Calculations on monoclinic PbK2SSe [P2_1/m, no. 11] with r²SCAN+rVV10 (remark: doubtful: it includes the strain energy of another functional's geometry) yield an E_f of -1.1 eV/atom. Calculations on orthorhombic Sn4Zn [Ccce, no. 68] with DFT (PBEsol) yield an E_f of 0.0 eV/atom. Calculations on Ga4PBi2Sb [P-42m] with DFT (r2SCAN) yield an E_f of -0.1 eV/atom. Calculations on monoclinic LiNa3H4Se4 [P2, no. 3] with DFT (r2SCAN) yield an E_f of -0.7 eV/atom. With hybrid DFT (HSE06), we obtain for CaMgGa3 [I-4m2] (remark: doubtful: it includes the strain energy of another functional's geometry) an E_f of -0.4 eV/atom. Calculations on rhombohedral Sn3Si5C6Ge2 [R3m, no. 160] with r²SCAN+rVV10 yield an E_f of 0.4 eV/atom. Calculations on hexagonal GaNiHf [P-62m, no. 189] with PET-OMat-S (machine-learned potential) yield an E_f of -0.6 eV/atom. In experiments on AlP (F-43m), the formation enthalpy is -39.3 kcal/mol, or -0.852 eV/atom (298 K). Calculations on wurtzite aluminium phosphide with DFT (PBEsol) yield an E_f of -0.6 eV/atom. With DFT (r2SCAN), we obtain for RbZnP [P63/mmc] an E_f of -0.6 eV/atom. Calculations on Hf3RhAu2Al3 [P-62m] with DFT (r2SCAN) yield an E_f of -0.8 eV/atom. Calculations on triclinic Ca4GeTe3Se2 [P1, no. 1] with vdW-DF3-opt2 (remark: doubtful: it includes the strain energy of another functional's geometry) yield an E_f of -1.5 eV/atom. Calculations on GdYNb2O8 [I-4m2] with SevenNet-0 (machine-learned potential) yield an E_f of -3.0 eV/atom. Calculations on KAuSeS [I4/m] with hybrid DFT (HSE06) yield an E_f of -0.6 eV/atom. Calculations on tetragonal Cr3Ti4N7 [I4mm, no. 107] with SevenNet-l3i5 (machine-learned potential) (remark: not the ground state) yield an E_f of -1.2 eV/atom. With hybrid DFT (HSE06), we obtain for orthorhombic Sn2CeLi [Cmcm, no. 63] (remark: doubtful: it includes the strain energy of another functional's geometry) an E_f of -0.9 eV/atom. With hybrid DFT (HSE06), we obtain for tetragonal PdSrP [I4_1md, no. 109] (remark: doubtful: it includes the strain energy of another functional's geometry) an E_f of -1.1 eV/atom. Calculations on trigonal Sn2CuAuPd [P3m1, no. 156] with DFT (PBEsol) yield an E_f of -0.2 eV/atom. Calculations on rhombohedral InHf6N [R-3, no. 148] with DFT (PBEsol) yield an E_f of -0.5 eV/atom. With TM, we obtain for triclinic Au4SiGeO6 [P1, no. 1] (remark: doubtful: it includes the strain energy of another functional's geometry) an E_f of -0.9 eV/atom. Calculations on orthorhombic BiSn2Ni3 [Cmcm, no. 63] with DFT (r2SCAN) yield an E_f of -0.1 eV/atom. Calculations on triclinic Ga3AlS2Se4 [P1, no. 1] with DFT (PBEsol) (remark: doubtful: it relaxed to a cell whose proportions differ from the given one's by over 8%) yield an E_f of -0.7 eV/atom. Calculations on triclinic Al4Ga3InSb4As4 [P1, no. 1] with PET-OMAD-S (machine-learned potential) yield an E_f of -0.2 eV/atom. Calculations on Zr2PdPtGe2 [Pmc21] with DFT (r2SCAN) yield an E_f of -1.0 eV/atom. With DFT (r2SCAN), we obtain for orthorhombic InAlRhIrFe2Hf2 [I2_12_12_1, no. 24] an E_f of -0.5 eV/atom.